Simulation summary

Q: What does PBEsol give for SrCaAg4Ge2S8 (No. 16) (remark: doubtful: the gap is so narrow that the bands may be inverted)?
A: The mean electron mass is 0.24 electron masses.

Q: What does r2SCAN+D3(BJ)-ATM give for In2Sb2TeS5 (No. 8)?
A: The mean electron mass is 0.38 electron masses.

Q: What does PBEsol give for Be2Ge2PSbAs2 (No. 5) (remark: doubtful: the gap is so narrow that the bands may be inverted)?
A: The mean electron mass is 0.30 electron masses.

Q: What does PBEsol give for K4Si2As3P (Cm)?
A: The mean electron mass is 0.78 electron masses.

Task: estimate the rSCAN result for Cs2Pb2IBr5 (No. 8).
Answer: mean electron mass 0.63 electron masses

Task: estimate the PBEsol+D3(BJ) result for a sheet of epsilon-InSe (3 layers thick).
Answer: mean electron mass 0.14 electron masses

Q: What does r2SCAN-L give for In3GaSe3S (Pmc21)?
A: The mean electron mass is 0.15 electron masses.

Q: What does r2SCAN give for CdGa4P4Se (Cm)?
A: The mean electron mass is 0.15 electron masses.

Task: estimate the vdW-DF-cx result for Y2VAsO8 (No. 119).
Answer: mean electron mass 2.09 electron masses

Task: estimate the r2SCAN result for Zn2Ge2SbP3 (No. 5) (remark: doubtful).
Answer: mean electron mass 0.12 electron masses

Q: What does N12-SX give for CsAlSe2 (Ama2)?
A: The mean electron mass is 0.33 electron masses.

Q: What does r2SCAN+rVV10 give for Sn3Ge5Se8 (Cm) (remark: doubtful)?
A: The mean electron mass is 0.23 electron masses.

Task: estimate the PBEsol result for Ag2AuVSe4 (No. 111) (remark: doubtful).
Answer: mean electron mass 3.70 electron masses

Q: What does r2SCAN+D3(BJ)-ATM give for Bi3InSe6 (No. 36) (remark: doubtful)?
A: The mean electron mass is 0.31 electron masses.

Q: What does PBEsol give for Sr2BiSbO4BrCl (No. 6)?
A: The mean electron mass is 0.87 electron masses.

Task: estimate the PBEsol result for ZnCd4S2Te3 (No. 8) (remark: doubtful: the gap is so narrow that the bands may be inverted).
Answer: mean electron mass 0.06 electron masses

Q: What does WC give for Ga3AlBAs5 (No. 8)?
A: The mean electron mass is 0.28 electron masses.

Q: What does HSE06 give for BaSr2TaN3 (No. 38)?
A: The mean electron mass is 0.70 electron masses.

Q: What does PBEsol give for CaAu2GeS4 (No. 23)?
A: The mean electron mass is 0.30 electron masses.

Q: What does LDA give for SrPb2Se3 (Immm)?
A: The mean electron mass is 0.19 electron masses.

Task: estimate the LDA result for Ga2AlB2As5 (No. 160) (remark: doubtful: the gap is so narrow that the bands may be inverted).
Answer: mean electron mass 0.22 electron masses

Task: estimate the mBJ result for ZrSnS4 (No. 74).
Answer: mean electron mass 0.34 electron masses

Q: What does r2SCAN+D3(BJ) give for Mg4SnGeO8 (No. 216)?
A: The mean electron mass is 0.33 electron masses.

Task: estimate the r2SCAN result for GaB2P2Sb (No. 156).
Answer: mean electron mass 0.33 electron masses